Calculations on ZrTi2Zn9 in R-3m with DFT-r2SCAN yield a Zr 4d projected DOS at the Fermi level (states/eV per Zr atom) of 1.37, a Ti 3d projected DOS at the Fermi level (states/eV per Ti atom) of 0.94 and a Zn 3d projected DOS at the Fermi level (states/eV per Zn atom) of 0.010.
With DFT-r2SCAN, we obtain for Al4HfNi in Cmcm a Hf 5d projected DOS at the Fermi level (states/eV per Hf atom) of 0.70, a Ni 3d projected DOS at the Fermi level (states/eV per Ni atom) of 0.26 and an Al 3p projected DOS at the Fermi level (states/eV per Al atom) of 0.13.
With DFT-r2SCAN, we obtain for Ti4NbPt5 in P4/mmm a Ti 3d projected DOS at the Fermi level (states/eV per Ti atom) of 0.81, a Nb 4d projected DOS at the Fermi level (states/eV per Nb atom) of 0.84 and a Pt 5d projected DOS at the Fermi level (states/eV per Pt atom) of 0.24.
Calculations on AgCuGeTe4Zn in I-4 with r2SCAN+rVV10 yield a Te 5p projected DOS at the Fermi level (states/eV per Te atom) of 0.054.
With DFT-r2SCAN, we obtain for GdCuSi in P63/mmc a Gd 5d projected DOS at the Fermi level (states/eV per Gd atom) of 0.85, a Gd 4f projected DOS at the Fermi level (states/eV per Gd atom) of 0.016, a Cu 3d projected DOS at the Fermi level (states/eV per Cu atom) of 0.10 and a Si 3p projected DOS at the Fermi level (states/eV per Si atom) of 0.25.
With DFT-r2SCAN, we obtain for GaMg2Rh4Ti in P4/mmm a Ti 3d projected DOS at the Fermi level (states/eV per Ti atom) of 0.29, a Rh 4d projected DOS at the Fermi level (states/eV per Rh atom) of 0.24, a Ga 4s projected DOS at the Fermi level (states/eV per Ga atom) of 0.012 and a Ga 4p projected DOS at the Fermi level (states/eV per Ga atom) of 0.16.
With r2SCAN+rVV10, we obtain for TaTe5 in Cmcm a Ta 5d projected DOS at the Fermi level (states/eV per Ta atom) of 0.79, a Te 5s projected DOS at the Fermi level (states/eV per Te atom) of 0.019 and a Te 5p projected DOS at the Fermi level (states/eV per Te atom) of 0.37.
Calculations on HgBi2 in C2/c with r2SCAN+rVV10 yield a Hg 5d projected DOS at the Fermi level (states/eV per Hg atom) of 0.008, a Bi 6s projected DOS at the Fermi level (states/eV per Bi atom) of 0.033 and a Bi 6p projected DOS at the Fermi level (states/eV per Bi atom) of 0.44.
Calculations on Al2Hf6Mn in P-62m with DFT-r2SCAN yield a Hf 5d projected DOS at the Fermi level (states/eV per Hf atom) of 0.94, a Mn 3d projected DOS at the Fermi level (states/eV per Mn atom) of 0.82 and an Al 3p projected DOS at the Fermi level (states/eV per Al atom) of 0.33.
Calculations on SrY5Ag6 in Cmmm with DFT-r2SCAN yield a Sr 4d projected DOS at the Fermi level (states/eV per Sr atom) of 0.62, an Y 4d projected DOS at the Fermi level (states/eV per Y atom) of 0.87 and an Ag 4d projected DOS at the Fermi level (states/eV per Ag atom) of 0.056.
With DFT-r2SCAN, we obtain for NbV2 in Fd-3m a Nb 4d projected DOS at the Fermi level (states/eV per Nb atom) of 1.08 and a V 3d projected DOS at the Fermi level (states/eV per V atom) of 1.61.
Calculations on ordered ZnGa1.5Al3.5 in P2/m with DFT-r2SCAN yield a Zn 3d projected DOS at the Fermi level (states/eV per Zn atom) of 0.012, a Ga 4s projected DOS at the Fermi level (states/eV per Ga atom) of 0.11, a Ga 4p projected DOS at the Fermi level (states/eV per Ga atom) of 0.26 and an Al 3p projected DOS at the Fermi level (states/eV per Al atom) of 0.23.
With DFT-r2SCAN, we obtain for CaNi4P2 in R-3m a Ca 3d projected DOS at the Fermi level (states/eV per Ca atom) of 0.27, a Ni 3d projected DOS at the Fermi level (states/eV per Ni atom) of 0.65 and a P 3p projected DOS at the Fermi level (states/eV per P atom) of 0.37.
Calculations on CuMnPtZn in F-43m with DFT-r2SCAN yield a Mn 3d projected DOS at the Fermi level (states/eV per Mn atom) of 0.33, a Pt 5d projected DOS at the Fermi level (states/eV per Pt atom) of 0.18, a Cu 3d projected DOS at the Fermi level (states/eV per Cu atom) of 0.072 and a Zn 3d projected DOS at the Fermi level (states/eV per Zn atom) of 0.006.
Calculations on Al6Cu3Ni in P3m1 with DFT-r2SCAN yield a Ni 3d projected DOS at the Fermi level (states/eV per Ni atom) of 0.31, a Cu 3d projected DOS at the Fermi level (states/eV per Cu atom) of 0.069 and an Al 3p projected DOS at the Fermi level (states/eV per Al atom) of 0.25.
With DFT-r2SCAN, we obtain for BaCu2P2 in I4/mmm a Ba 5d projected DOS at the Fermi level (states/eV per Ba atom) of 0.15, a Cu 3d projected DOS at the Fermi level (states/eV per Cu atom) of 0.056 and a P 3p projected DOS at the Fermi level (states/eV per P atom) of 0.14.
With DFT-r2SCAN, we obtain for Pt12In3Sn in P4/mmm a Pt 5d projected DOS at the Fermi level (states/eV per Pt atom) of 0.79, an In 5s projected DOS at the Fermi level (states/eV per In atom) of 0.15, an In 5p projected DOS at the Fermi level (states/eV per In atom) of 0.12, a Sn 5s projected DOS at the Fermi level (states/eV per Sn atom) of 0.069 and a Sn 5p projected DOS at the Fermi level (states/eV per Sn atom) of 0.14.
With DFT-r2SCAN, we obtain for TmMn4Al8 in I4/mmm a Tm 5d projected DOS at the Fermi level (states/eV per Tm atom) of 0.27, a Mn 3d projected DOS at the Fermi level (states/eV per Mn atom) of 0.49 and an Al 3p projected DOS at the Fermi level (states/eV per Al atom) of 0.11.
Calculations on SnTaS2 in P63/mmc with DFT-r2SCAN yield a Sn 5s projected DOS at the Fermi level (states/eV per Sn atom) of 0.11, a Sn 5p projected DOS at the Fermi level (states/eV per Sn atom) of 0.26, a Ta 5d projected DOS at the Fermi level (states/eV per Ta atom) of 0.45 and a S 3p projected DOS at the Fermi level (states/eV per S atom) of 0.072.
With DFT-r2SCAN, we obtain for BiPdSnO6 in P-31c a Bi 6s projected DOS at the Fermi level (states/eV per Bi atom) of 0.56, a Bi 6p projected DOS at the Fermi level (states/eV per Bi atom) of 0.030, a Pd 4d projected DOS at the Fermi level (states/eV per Pd atom) of 0.43, a Sn 5s projected DOS at the Fermi level (states/eV per Sn atom) of 0.021, a Sn 5p projected DOS at the Fermi level (states/eV per Sn atom) of 0.047 and an O 2p projected DOS at the Fermi level (states/eV per O atom) of 0.37.
With DFT-r2SCAN, we obtain for As4Ca2Cu3Mn in P-4m2 a Ca 3d projected DOS at the Fermi level (states/eV per Ca atom) of 0.076, a Mn 3d projected DOS at the Fermi level (states/eV per Mn atom) of 0.057, a Cu 3d projected DOS at the Fermi level (states/eV per Cu atom) of 0.069, an As 4s projected DOS at the Fermi level (states/eV per As atom) of 0.020 and an As 4p projected DOS at the Fermi level (states/eV per As atom) of 0.18.
Calculations on Al16Mg6Pd7 in Fm-3m with DFT-r2SCAN yield a Pd 4d projected DOS at the Fermi level (states/eV per Pd atom) of 0.11 and an Al 3p projected DOS at the Fermi level (states/eV per Al atom) of 0.27.
Calculations on Al5Ir6Sc in Immm with DFT-r2SCAN yield a Sc 3d projected DOS at the Fermi level (states/eV per Sc atom) of 0.13, an Ir 5d projected DOS at the Fermi level (states/eV per Ir atom) of 0.23 and an Al 3p projected DOS at the Fermi level (states/eV per Al atom) of 0.052.
With DFT-r2SCAN, we obtain for Ca3In12Sn in P4/mmm a Ca 3d projected DOS at the Fermi level (states/eV per Ca atom) of 0.42, an In 5s projected DOS at the Fermi level (states/eV per In atom) of 0.11, an In 5p projected DOS at the Fermi level (states/eV per In atom) of 0.34, a Sn 5s projected DOS at the Fermi level (states/eV per Sn atom) of 0.11 and a Sn 5p projected DOS at the Fermi level (states/eV per Sn atom) of 0.41.
With DFT-r2SCAN, we obtain for Sc2Si2Zr in P4/mbm a Sc 3d projected DOS at the Fermi level (states/eV per Sc atom) of 0.66, a Zr 4d projected DOS at the Fermi level (states/eV per Zr atom) of 1.49 and a Si 3p projected DOS at the Fermi level (states/eV per Si atom) of 0.22.
Calculations on Ga3N3Sc2V4 in C2/c with DFT-r2SCAN yield a Sc 3d projected DOS at the Fermi level (states/eV per Sc atom) of 0.32, a V 3d projected DOS at the Fermi level (states/eV per V atom) of 0.94, a Ga 4s projected DOS at the Fermi level (states/eV per Ga atom) of 0.023, a Ga 4p projected DOS at the Fermi level (states/eV per Ga atom) of 0.12 and a N 2p projected DOS at the Fermi level (states/eV per N atom) of 0.085.
With DFT-r2SCAN, we obtain for AuCuZr4 in P4/mmm a Zr 4d projected DOS at the Fermi level (states/eV per Zr atom) of 0.60, a Cu 3d projected DOS at the Fermi level (states/eV per Cu atom) of 0.12 and an Au 5d projected DOS at the Fermi level (states/eV per Au atom) of 0.051.
Calculations on La2Pt2In in P4/mbm with DFT-r2SCAN yield a La 5d projected DOS at the Fermi level (states/eV per La atom) of 0.71, a La 4f projected DOS at the Fermi level (states/eV per La atom) of 0.099, a Pt 5d projected DOS at the Fermi level (states/eV per Pt atom) of 0.16, an In 5s projected DOS at the Fermi level (states/eV per In atom) of 0.052 and an In 5p projected DOS at the Fermi level (states/eV per In atom) of 0.71.
With DFT-r2SCAN, we obtain for CoTi3Zn2 in P4/mmm a Ti 3d projected DOS at the Fermi level (states/eV per Ti atom) of 0.74, a Co 3d projected DOS at the Fermi level (states/eV per Co atom) of 0.29 and a Zn 3d projected DOS at the Fermi level (states/eV per Zn atom) of 0.009.
Calculations on N3S3Sc2Zr4 in C2/c with DFT-r2SCAN yield a Sc 3d projected DOS at the Fermi level (states/eV per Sc atom) of 0.55, a Zr 4d projected DOS at the Fermi level (states/eV per Zr atom) of 0.70, a N 2p projected DOS at the Fermi level (states/eV per N atom) of 0.059 and a S 3p projected DOS at the Fermi level (states/eV per S atom) of 0.050.
With DFT-r2SCAN, we obtain for Ag2Au6Sn in C2/m an Ag 4d projected DOS at the Fermi level (states/eV per Ag atom) of 0.044, an Au 5d projected DOS at the Fermi level (states/eV per Au atom) of 0.061, a Sn 5s projected DOS at the Fermi level (states/eV per Sn atom) of 0.075 and a Sn 5p projected DOS at the Fermi level (states/eV per Sn atom) of 0.29.
Calculations on Co5P3Sc in Pnma with DFT-r2SCAN yield a Sc 3d projected DOS at the Fermi level (states/eV per Sc atom) of 0.25, a Co 3d projected DOS at the Fermi level (states/eV per Co atom) of 0.36 and a P 3p projected DOS at the Fermi level (states/eV per P atom) of 0.090.